Calculated properties

r2SCAN predicts that the (10-12) surface of BiFeIrO6 [P-31c] (outermost layer O, subsurface O, O and O) has a mean tensile surface stress (τ11 + τ22)/2 of 0.6 N/m.
r2SCAN gives the (110) surface of Sc2TiRh5B2 [P4/mbm] (ending in half a plane of Ti over ScRh2) a mean tensile surface stress (τ11 + τ22)/2 of 2.7 N/m.